Crystal	Space group	System	Functional	Work function Φ [eV]
(101)-oriented orthorhombic EuNbO$_3$ surface	-	Eu$_2$O$_2$-terminated, with O beneath	r²SCAN	2.29
(110)-oriented Ti$_4$N$_3$ surface	Cmmm, No. 65	terminated by half a layer of N, with 2 Ti beneath	r²SCAN	4.88
(10-10)-oriented ZrMoP surface	P-62m, No. 189	Zr-terminated, with P beneath	r²SCAN	3.70
(110)-oriented Nb$_8$Ru surface	I4/mmm, No. 139	Nb$_2$Ru-terminated, with 3 Nb beneath	r²SCAN	4.30
(100)-oriented La$_3$Ni surface	Pnma, No. 62	terminated by 2 La, with Ni beneath	r²SCAN	2.84
(11-21)-oriented LaNiZn surface	P-62m, No. 189	terminated by half a layer of Zn, with 2 Ni beneath	r²SCAN	3.05
(10-10)-oriented YAl$_2$Si$_2$ surface	P-3m1, No. 164	AlSi-terminated, with AlSi beneath	r²SCAN	4.71
AlB2-type BaGa2	P6/mmm	(0001) surface, ending in 2 Ga over Ba	r²SCAN	4.74
(001)-oriented Ca$_3$Zn$_3$Al surface	Cmcm, No. 63	CaZn-terminated, with Ca beneath	r²SCAN	3.11
(111)-oriented MgCu2-type erbium dialuminide surface	-	terminated by half a layer of Er, with Al beneath	r²SCAN	3.63
Ta4SiC2	Cmcm	(130) surface, ending in Si over Ta	r²SCAN	4.11
DyRh3B2	P6/mmm	(11-21) face, terminated by half a plane of Rh over DyRh2B2	r²SCAN	4.25
(10-1)-oriented monoclinic LaPt$_2$Ge$_2$ surface	P2$_1$/c, No. 14	terminated by Ge (out of LaGe), with 2 Pt, Pt, LaGe, Ge, Ge, LaGe, Pt, 2 Pt, Pt, LaGe and Ge beneath	r²SCAN	4.38
(001)-oriented HoNiAl$_2$ surface	Cmcm, No. 63	Al-terminated, with HoNi beneath	r²SCAN	4.06
(111)-oriented LuNi$_2$O$_4$ surface	Fd-3m, No. 227	terminated by half a layer of Ni, with O beneath	r²SCAN	4.77
(110)-oriented Ag$_4$CuF$_5$ surface	I4/m, No. 87	terminated by half a layer of Ag, with F beneath	r²SCAN	5.20